First-principles data

DFT (r2SCAN) run on amorphous Ga-Zn oxide (Ga:Zn = 5:1), Zn atom (neighbours O at 1.87, 1.98, 2.00 and 2.47 Å; nearest metal Zn at 2.87 Å; 3.32 Å from the defect) at an O vacancy (charge +2; the missing O was bonded to 3 Ga; nearest metals Ga at 2.3 Å, Ga at 2.3 Å, Ga at 2.9 Å, Ga at 3.0 Å and Zn at 3.3 Å) (remark: such values missed their lab check; a learned potential made the glass; includes a lasting rearrangement of the glass) finished: ⁶⁷Zn quadrupolar coupling constant C_Q = 41.9 MHz, asymmetry ηQ of the quadrupole coupling tensor = 0.63
LAK on r²SCAN geometries run on amorphous ternary oxide containing indium and zinc in a mole ratio of 1 to 5, Zn atom (bonded to 4 O; 2.68 Å from the defect) at an O vacancy holding two H (charge 0; as two H on metals; the missing O was bonded to 4 Zn; nearest metals Zn at 1.9 Å, Zn at 1.9 Å, Zn at 2.3 Å, Zn at 2.4 Å and Zn at 3.1 Å) (remark: such values missed their lab check; a learned potential made the glass) finished: ⁶⁷Zn quadrupolar coupling constant C_Q = 27.2 MHz
LAK on r²SCAN geometries run on amorphous ternary oxide containing gallium and zinc in a mole ratio of 1 to 1, Zn atom (bonded to 4 O; 3.87 Å from the defect) at an O vacancy holding one H (charge -1; as H on metal; the missing O was bonded to 1 Ga and 3 Zn; nearest metals Zn at 1.7 Å, Ga at 1.7 Å, Zn at 1.8 Å, Zn at 2.1 Å and Zn at 3.7 Å) (remark: such values missed their lab check; a learned potential made the glass; it may ionize in a larger cell; metals trap two of the electrons) finished: ⁶⁷Zn quadrupolar coupling constant C_Q = 19.1 MHz
DFT (r2SCAN) run on amorphous ternary oxide containing indium and zinc in a mole ratio of 1 to 3, Zn atom (with a share of the trapped electrons; neighbours O at 1.96, 2.06 and 2.08 Å; nearest metal Zn at 2.62 Å; 1.84 Å from the defect) at an O vacancy holding one H (charge -1; as H on metal; the missing O was bonded to 1 In and 3 Zn; nearest metals In at 1.5 Å, Zn at 1.8 Å, Zn at 1.9 Å, Zn at 2.2 Å and In at 3.3 Å) (remark: such values missed their lab check; a learned potential made the glass; it may ionize in a larger cell; metals trap two of the electrons, and in HSE06 such forms are almost never as stable as charge +1) finished: ⁶⁷Zn quadrupolar coupling constant C_Q = 13.8 MHz, asymmetry ηQ of the quadrupole coupling tensor = 0.66
LAK on r²SCAN geometries run on a-InGaZnO (In:Ga:Zn = 1:1:4), Zn atom (bonded to 4 O; 1.94 Å from the defect) at an O vacancy (charge +2; the missing O was bonded to 1 In and 2 Zn; nearest metals Zn at 1.9 Å, Zn at 2.2 Å, Zn at 2.6 Å, In at 3.0 Å and In at 3.4 Å) (remark: such values missed their lab check; a learned potential made the glass) finished: ⁶⁷Zn quadrupolar coupling constant C_Q = 45.3 MHz
HSE06 on r²SCAN geometries run on amorphous ternary oxide containing gallium and zinc in a mole ratio of 1 to 2, Zn atom (bonded to 4 O at 1.94 to 2.06 Å), defect-free, quenched sample 3 (remark: such values missed their lab check; a learned potential made the glass) finished: ⁶⁷Zn quadrupolar coupling constant C_Q = 18.5 MHz
HSE06 on r²SCAN geometries run on amorphous ternary oxide containing gallium and zinc in a mole ratio of 2 to 1, Zn atom (neighbours O at 2.01, 2.07 and 2.21 Å; H at 1.63 and 1.79 Å; nearest metal Ga at 2.95 Å; 1.63 Å from the defect) at an O vacancy holding two H (charge 0; as two H on metals; the missing O was bonded to 2 Ga and 2 Zn; nearest metals Zn at 1.7 Å, Ga at 2.0 Å, Ga at 2.2 Å, Zn at 2.4 Å and Zn at 3.5 Å) (remark: such values missed their lab check; a learned potential made the glass) finished: ⁶⁷Zn quadrupolar coupling constant C_Q = 8.2 MHz, asymmetry ηQ of the quadrupole coupling tensor = 0.57
HSE06 on r²SCAN geometries run on amorphous ternary oxide containing indium and zinc in a mole ratio of 1 to 2, Zn atom (bonded to 4 O at 1.92 to 1.97 Å), defect-free, quenched sample 5 (remark: such values missed their lab check; a learned potential made the glass) finished: ⁶⁷Zn quadrupolar coupling constant C_Q = -14.2 MHz
HSE06 on r²SCAN geometries run on amorphous ternary oxide containing gallium and zinc in a mole ratio of 1 to 5, Zn atom (bonded to 4 O; 2.98 Å from the defect) at an O vacancy holding two H (charge +2; as one H on metal and a hydroxyl; the missing O was bonded to 2 Ga and 1 Zn; nearest metals Ga at 1.7 Å, Zn at 2.0 Å, Ga at 2.9 Å, Zn at 3.0 Å and Ga at 3.3 Å) (remark: such values missed their lab check; a learned potential made the glass) finished: ⁶⁷Zn quadrupolar coupling constant C_Q = 47.0 MHz
HSE06 on r²SCAN geometries run on amorphous In-Ga-Zn oxide (In:Ga:Zn = 2:1:3), Zn atom (bonded to 4 O; 3.49 Å from the defect) at interstitial H (charge -1; as H on metal; nearest metals In at 1.8 Å, Ga at 1.9 Å, Zn at 2.5 Å, Zn at 3.2 Å and In at 3.3 Å) (remark: such values missed their lab check; a learned potential made the glass; usually not the lowest form at this charge; includes a lasting rearrangement of the glass) finished: ⁶⁷Zn quadrupolar coupling constant C_Q = -20.1 MHz
LAK on r²SCAN geometries run on amorphous In-Zn oxide (In:Zn = 2:1), Zn atom (bonded to 3 O; to 4 O without the defect; 2.39 Å from the defect) at an O vacancy with one H 3.1 Å away (charge -1; as H on metal; the missing O was bonded to 3 In; the metals nearest to the vacant site are In at 1.5 Å, In at 2.1 Å, In at 2.4 Å, Zn at 2.4 Å and In at 3.6 Å) (remark: such values missed their lab check; a learned potential made the glass; it may ionize in a larger cell; metals trap two of the electrons, and in HSE06 such forms are almost never as stable as charge +1; includes a lasting rearrangement of the glass) finished: ⁶⁷Zn quadrupolar coupling constant C_Q = 46.5 MHz
HSE06 on r²SCAN geometries run on amorphous In-Ga-Zn oxide (In:Ga:Zn = 10:1:1), Zn atom (neighbours O at 1.92, 2.04 and 2.07 Å; H at 1.65 Å; nearest metal Zn at 3.22 Å; 1.65 Å from the defect) at an O vacancy holding one H (charge -1; as H on metal; the missing O was bonded to 3 In and 1 Zn; nearest metals In at 2.1 Å, In at 2.1 Å, Zn at 2.2 Å, In at 2.6 Å and Zn at 3.7 Å) (remark: such values missed their lab check; a learned potential made the glass; it may ionize in a larger cell; metals trap two of the electrons, and in HSE06 such forms are almost never as stable as charge +1) finished: ⁶⁷Zn quadrupolar coupling constant C_Q = 28.8 MHz, asymmetry ηQ of the quadrupole coupling tensor = 0.66